Task: estimate the ωB97X-D3(BJ) result for gaseous Si(OMe)2(OiPr)⁻ (singlet, anion of: isopropoxodimethoxosilicon).
Answer: net Hirshfeld charge on the Si atom 0.02 e, q_Hirshfeld per OCH₃ ligand -0.33 e and Hirshfeld charge q(OiPr) -0.36 e

Q: What does r²SCAN give for a hole-induced peroxide defect (self-trapped holes, net charge +2) in underdense amorphous InGaZnO4 (5.53 g/cm³) (within a few Å of an O site at E_V, initially d(O–Ga) = 1.83 Å and d(O–Zn) = 1.90, 1.91 Å, E_F = E_C, vs. pristine film) (remark: a learned potential made the glass; not checked against measurements, and a related check on crystals missed; one site in one model; the holes would rather be in the valence band)?
A: The formation energy in charge state +2 is 3.58 eV.

Task: estimate the CCSD(T)//ωB97X-D3(BJ) result for electron-impact dissociative attachment of MgCl(NCO) gas forming Mg(NCO) and Cl⁻ (remark: not checked against measurements).
Answer: thermochemical reaction threshold ΔE(0 K) 1.24 eV

Q: What does HSE06 give for a Cu interstitial (Cu_i) in beta-gallium oxide (remark: a lower state may be missing; this method missed its lab check on levels)?
A: The zero-phonon line for electron capture in charge state +2 is 2.83 eV, the Franck–Condon shift for electron capture at charge +2 is 1.24 eV, the mean energy of the phonons coupled to electron capture by a center of charge +2 is 60 meV, the HR factor S, lower limit (e⁻ capture, charge state +2) is 20.6, the classical barrier for nonradiative electron capture in the +2 charge state is 0.51 eV and the vertical emission energy for radiative electron capture by the +2 state is 1.59 eV.

Task: estimate the HSE06 result for interstitial Mn inside the layer in free-standing monolayer 2H-WS2 (remark: the same atoms are lower as another defect; such sites, shapes and spins missed their lab check).
Answer: μ_spin, net, at charge +1 2 μ_B, d_NN(Mn–W), q = +1 2.24 Å, atomic charge of Mn by Bader partitioning, total charge +1 0.66 e, d_NN(Mn–S), q = 0 2.23 Å, atomic charge of Mn by Bader partitioning, total charge 0 0.85 e and d_NN(Mn–S), q = -1 2.23 Å

Task: estimate the r2SCAN+rVV10 result for initially clean monoclinic ZrO2(-111) with 6.8 HF per nm² adsorbed (A = 1.33 nm² per surface cell) (remark: a rebuilt layer, which a real surface needn't reach).
Answer: Q_Bader (mean, before modification) of surface O that ends up bonded to 1 added H -1.36 e, Q_Bader (mean, after modification) of surface O bonded to 1 added H -1.32 e, initial mean bond distance to back-bonded Zr neighbors, intact bonds, for surface O that takes up 1 added H 2.212 Å and avg. O-Zr back bond length, modified surface, intact bonds, surface O with 1 added H 2.288 Å

Task: estimate the PBE0-D3(BJ)//ωB97X-D3(BJ) result for the gas-phase dissociative ionization e⁻ + BH(OH) → B(OH)⁺ + H + 2 e⁻ (remark: not checked against measurements).
Answer: thermochemical reaction threshold ΔE(0 K) 11.99 eV

Task: estimate the r2SCAN molecular dynamics result for one impact of a neutral 35 eV Ar atom on clean (100) surface of MgO (incident along the normal, on a line that passes 1.09 Å from O at the top and 1.11 Å from Mg at the top, slab at 0 K, at the moment of the greatest force on the projectile) (remark: one trajectory, not a mean).
Answer: F_net on the projectile 34.0 eV/Å, projectile–nearest Mg distance 1.60 Å and depth of the impinging particle referenced to the topmost atom of the host (positive downwards) -0.96 Å

Q: What does r2SCAN+rVV10 give for anatase TiO2 with 1 Pb for Ti and 1 O vacancy in 16 formula units (lowest arrangement found, stress-free, space group Pm, the ideal anatase cell's axes a ≤ b) (remark: not checked against measurements; the cell is polar, so this may be a frozen ferroelectric's response; includes local shifts around the defects)?
A: The ionic polarization calculated from formal charges is 10.6 μC cm⁻².

Task: estimate the CCSD(T) with measured sublimation enthalpies and rev-vdW-DF2's formation energy of the solid result for the reaction Ru(chd)(CO)3(g) + 6 Al(CH3)3(g) → RuAl6(s) + chd(g) + 3 CO(g) + 18 CH3(g) (chd: 1,3-cyclohexadiene).
Answer: ΔH(298 K) of reaction 30.01 eV

Task: estimate the rev-vdW-DF2//r2SCAN+rVV10 result for the reaction H2S(g) → S(surface) + H2(g) on clean Ir(111) surface after uptake of 1.3 S atoms/nm² (A = 0.76 nm² per surface cell) (remark: r2SCAN+rVV10 missed its lab check).
Answer: integral reaction energy at this coverage, averaged from zero coverage -2.34 eV

Task: estimate the RPBE//rev-vdW-DF2 result for the reaction of Al(N(CH3)2)3* with TiF4* to form Al(N(CH3)2)3F* and TiF3* on Al-terminated Al3Ti(110) (remark: only an estimate, as no saddle converged).
Answer: E_act vs. separately adsorbed reactants 1.38 eV

Q: What does ωB97M-V//r2SCAN+rVV10 give for TiCl4 adsorbed on a full inhibitor layer of acetic acid (bound by AcOH + OH* → C2H3O2* + H2O; 3.4 per nm²), less one molecule per cell, on amorphous SiO2 with 4.1 OH per 100 Å² of surface (slab cell with a surface area of 1.45 nm²) (remark: not checked against measurements; one patch of a glass that a learned potential made; the slab has a lower form)?
A: The adsorption energy of the intact molecule, negative when bound is -0.87 eV.

Task: estimate the PBE0-D3(BJ)//ωB97X-D3(BJ) result for the gas-phase dissociative ionization e⁻ + AsMe2(NHMe) → AsMe2⁺ + NHMe + 2 e⁻ (remark: not checked against measurements).
Answer: thermochemical reaction threshold ΔE(0 K) 10.42 eV

Q: What does r2SCAN+rVV10 give for tetrakis(dimethylamido)hafnium adsorbed on a full inhibitor layer of HCOOH (bound by HCOOH → CHO2* + ½ H2; 6.7 per nm²) on clean (111) surface of copper (slab cell with a surface area of 1.48 nm²) (remark: not checked against measurements)?
A: The adsorption energy of the intact molecule, negative when bound is -0.90 eV.

Q: What does HSE06 ΔSCF on r2SCAN+rVV10 geometries give for a surface O atom (bonded to 2 Hf; 0.7 Å below the adsorbate-free surface's top heavy atom) beside the adsorbed product of the step O-H* + (O)2Hf(C5H5)(NMe2)* → (O)3Hf(C5H5)* + HNMe2 (earlier: HfCp(NMe2)3 binds at O-H and loses NMe2 as HNMe2, then the grafted group loses NMe2 as HNMe2 to another O-H) on hydroxylated (-111) surface of monoclinic HfO2 with 2.3 terminal and 2.3 bridging OH groups per nm² (surface concentration Γ = 0.76 nm⁻²) (remark: its lab check passed, but had no case like this; the product may have lower forms)?
A: The O 1s core-electron binding energy (CEBE) from the adsorbate-free substrate's vacuum level on a scale anchored to one measured line is 534.15 eV and the O 1s chemical shift referenced to the substrate's own O 1s line is -1.05 eV.

Task: estimate the r2SCAN+rVV10 result for a 6-layer stack of InSe in AbbA BccB CaaC AbbA BccB CaaC stacking (site order: bottom to top, uppercase = anion).
Answer: lattice constant a (taken from the isolated layer and kept fixed) 4.005 Å

Q: What does r2SCAN+rVV10 give for perovskite-phase SrTiO3 with 1 scandium and 1 tantalum co-substituted for titanium in every 8 formula units (stress-free P1 structure, lowest-energy arrangement identified) (remark: not checked against measurements; functionals give different space groups)?
A: The avg. bond distance for Sr is 2.730 Å, the shortest bond distance involving strontium is 2.509 Å, the effective coordination number of Sr is 10.8, the maximum displacement of strontium atoms from their ideal sites is 0.14 Å, the avg. bond distance for Ti is 1.951 Å and the shortest bond distance involving titanium is 1.853 Å.

Task: estimate the optB88-vdW//rev-vdW-DF2 result for SiCl2F(a) → SiCl2(a) + F(a) on the Si-terminated (112) face of the tetragonal polymorph of MoSi2 (remark: the same calculation in rev-vdW-DF2 missed its lab check; the saddle has no imaginary mode on a rigid slab).
Answer: reaction barrier measured from the adsorbed reactant 0.51 eV

Task: estimate the CCSD(T)//PBE0-D3(BJ) result for the gas-phase reaction Y(NEt2)3 → Y(NEt2)2 + NEt2 (remark: not checked against measurements).
Answer: BDE at 298 K 368.8 kJ/mol

Task: estimate the LAK on r2SCAN geometries result for an O atom (neighbours Ga at 1.93 Å (which has 4 O), Ga at 1.98 Å (5 O), In at 2.26 Å (5 O), In at 2.39 Å (4 O); 4.22 Å from the defect) at an O vacancy holding one H (charge 0; as H on metal; the missing O was bonded to 2 In and 1 Ga; nearest metals Ga at 1.8 Å, In at 2.3 Å, In at 2.6 Å, In at 3.7 Å and In at 3.7 Å) in amorphous In-Ga oxide (In:Ga = 1:1) (remark: a learned potential made the glass; it may ionize in a larger cell; this form is never the stable one in HSE06).
Answer: local s spin magnetization inside the PAW sphere 0.011 electrons and atomic p spin population (PAW sphere) 0.053 electrons

Task: estimate the rev-vdW-DF2 result for PH adsorbed on Mo/N-terminated β-Mo2N(001) (remark: the program warned about an electronic state).
Answer: shortest adsorbate-to-substrate P–Mo bond distance 2.52 Å and adsorbate P–H bond length 1.43 Å

Task: estimate the HSE06-D3(BJ)//r2SCAN+rVV10 result for the reaction Zn* + 2 F* + Hacac(g) → Zn vacancy + ZnF(acac)(g) + HF(g) at a top Zn atom (originally bonded to 5 F) on (110) ZnF2 (A = 1.65 nm² per surface cell) (remark: r2SCAN+rVV10 missed its lab check on which materials etch).
Answer: overall reaction energy per removed atom 3.03 eV

Q: What does rev-vdW-DF2 give for atomic F adsorbed on Rh(111) precovered with 23.8 B per nm² (1.01 nm² cell) (remark: the surface itself rearranges; the layer has a lower arrangement that the search missed)?
A: The sum of net atomic Bader charges over the adsorbate is -0.84 e, the adsorption-induced work function change is 0.18 eV and the highest harmonic wavenumber of the adsorbate is 749 cm⁻¹.